The etch step (*O)3SiF + HCl(g) → (*O)2SiClF + *OH (HCl breaking the Si-O back bond; once the site has reacted with 1 HF) on bare α-quartz SiO2(0001), closed by siloxane bridges (1.44 nm² cell) was studied in HSE06-D3(BJ)//r²SCAN+rVV10 with a CCSD(T) cluster correction (remark: not checked against measurements), where its adsorption energy E_ads before reaction (negative = exothermic) equals -0.23 eV and its energy of reaction (infinitely separated reactants to product) equals 0.94 eV. Within RPBE//r²SCAN+rVV10, the etch step Cl2(g) → Cl (on the site's neighbour Si) + Cl (on the site's own Si), with the surface's Si-Si parted (the first reaction of Cl2 near the Si-Si back bond of (*O)(*Si)(*SiCl)SiCl; O inserted in one of its back bonds) on dimerized Si(100)-(2×1) with one terminal Si-Cl bond per dimer atom (1.18 nm² supercell) (remark: not checked against measurements) is found to have an adsorption energy E_ads before reaction (negative = exothermic) of 0.12 eV and an energy of reaction (infinitely separated reactants to product) of -0.78 eV.